At the DD-PBE0 on HSE06 geometries level, Hf on Al's site next to interstitial H in wurtzite AlN in P63mc (charge -1, spin 1/2, about C1 symmetry, nucleus: Al with 4 N at 1.88 to 1.90 Å, 3.2 Å from the atom with the most spin) (remark: the isotropic part lacks core polarization) shows a ²⁷Al isotropic hyperfine coupling constant of 26.8 MHz and a ²⁷Al anisotropic hyperfine constant b (A∥ = a + 2b) of 1.16 MHz.